{"compound": "ordered Cd0.75Hg0.25S0.5Te0.5", "space_group": "R3m, rhombohedral", "method": "MACE-MPA-0 (machine-learned potential)", "ΔH_f [eV/atom]": -0.4}
{"compound": "ordered Cd0.8Hg0.2S0.6Te0.4", "space_group": "Cm, monoclinic", "method": "r2SCAN", "ΔH_f [eV/atom]": -0.6}
{"compound": "Al2P4N3As3", "space_group": "Amm2, orthorhombic", "method": "HSE06+D3(BJ)", "remark": "doubtful: it includes the strain energy of another functional's geometry", "ΔH_f [eV/atom]": 0.2}
{"compound": "Ga4BPAs4", "space_group": "Imm2, orthorhombic", "method": "PBEsol", "ΔH_f [eV/atom]": -0.2}
{"compound": "Hf3Pd4Si4", "space_group": "Immm", "method": "vdW-DF2", "ΔH_f [eV/atom]": -0.5}
{"compound": "CaAg2GeSSe3", "space_group": "P1, triclinic", "method": "MS-PBEl", "remark": "doubtful: it includes the strain energy of another functional's geometry", "ΔH_f [eV/atom]": -0.6}
{"compound": "Pb5CdSe3Te3", "space_group": "P3m1, trigonal", "method": "HSE06", "ΔH_f [eV/atom]": -0.5}
{"compound": "V4ZrS10", "space_group": "P-3m1, trigonal", "method": "rev-vdW-DF2", "ΔH_f [eV/atom]": -1.1}
{"compound": "NaLiTlPO4", "space_group": "I-4, tetragonal", "method": "WC", "ΔH_f [eV/atom]": -2.1}
{"compound": "Cs2GeF6", "space_group": "Fm-3m, cubic", "method": "PBEsol", "ΔH_f [eV/atom]": -2.8}
{"compound": "ZrGe2", "space_group": "P4/nmm, tetragonal", "method": "OFR2", "ΔH_f [eV/atom]": -0.4}
{"compound": "In7N2P2Sb3", "space_group": "R3m, rhombohedral", "method": "WC", "remark": "doubtful: it includes the strain energy of another functional's geometry", "ΔH_f [eV/atom]": 0.1}
{"compound": "Mo2ZrSe5Te", "space_group": "P3m1, trigonal", "method": "rMS-RPBEl", "remark": "doubtful: it includes the strain energy of another functional's geometry", "ΔH_f [eV/atom]": -0.5}
{"compound": "NbSn3SSe7", "space_group": "P3m1, trigonal", "method": "r²SCAN+D3(BJ)", "ΔH_f [eV/atom]": -0.6}
{"compound": "ErAuCu4", "space_group": "F-43m, cubic", "method": "PET-OMat-S (machine-learned potential)", "ΔH_f [eV/atom]": -0.3}
{"compound": "MgCd2Zn2O5", "space_group": "P1", "system": "P1 order", "method": "SevenNet-l3i5+D3(BJ) (machine-learned potential)", "ΔH_f [eV/atom]": -1.5}
{"compound": "K2VCl5Br", "space_group": "I4mm, tetragonal", "method": "PET-OMat-S (machine-learned potential)", "ΔH_f [eV/atom]": -1.7}
{"compound": "Ni3CuAl4", "space_group": "Pmmm, orthorhombic", "method": "r2SCAN", "ΔH_f [eV/atom]": -0.6}
{"compound": "ordered K0.5Na0.5AlGe", "space_group": "P4mm, tetragonal", "method": "PBEsol", "ΔH_f [eV/atom]": -0.2}
{"compound": "ordered In2.5Al0.5N2Sb", "space_group": "P3m1, trigonal", "method": "PET-OMAD-S (machine-learned potential)", "ΔH_f [eV/atom]": -0.1}
{"compound": "InCuPbS3", "space_group": "Ama2", "method": "PBEsol", "ΔH_f [eV/atom]": -0.5}
{"compound": "Ti2Mn3Au", "space_group": "P63/mmc, hexagonal", "method": "r2SCAN", "ΔH_f [eV/atom]": 0.0}
{"compound": "ordered Ba0.5Sr0.5PbS2", "space_group": "P2/m, monoclinic", "method": "PBEsol", "ΔH_f [eV/atom]": -1.3}
{"compound": "LaTa3O9", "space_group": "Pnma, orthorhombic", "method": "LDA", "remark": "doubtful: it includes the strain energy of another functional's geometry", "ΔH_f [eV/atom]": -3.4}
{"compound": "Na4SrCS", "space_group": "P-6m2", "method": "LDA", "remark": "doubtful: it includes the strain energy of another functional's geometry", "ΔH_f [eV/atom]": 0.1}
{"compound": "Hf4N2O5", "space_group": "I4cm, tetragonal", "method": "r2SCAN", "remark": "doubtful: two programs disagree under PBEsol", "ΔH_f [eV/atom]": -3.2}
{"compound": "ScAuIn", "space_group": "P-62m, hexagonal", "method": "optPBE-vdW", "ΔH_f [eV/atom]": -0.6}
{"compound": "Bi8Te3", "space_group": "R-3m, rhombohedral", "method": "SevenNet-0+D3(BJ) (machine-learned potential)", "ΔH_f [eV/atom]": -0.1}
{"compound": "UNi2Ge2", "space_group": "I4/mmm, tetragonal", "method": "PET-OMat-S (machine-learned potential)", "remark": "not the ground state", "ΔH_f [eV/atom]": -0.4}
{"compound": "Hf3Si2", "space_group": "P4/mbm", "method": "optB88-vdW", "ΔH_f [eV/atom]": -0.8}
{"compound": "Si5GeSb8", "space_group": "Cc", "method": "r2SCAN", "remark": "doubtful: it includes the strain energy of another functional's geometry", "ΔH_f [eV/atom]": 0.3}
{"compound": "Mg3Au4Ga", "space_group": "P4/mmm", "method": "LDA", "remark": "doubtful: it includes the strain energy of another functional's geometry", "ΔH_f [eV/atom]": -0.5}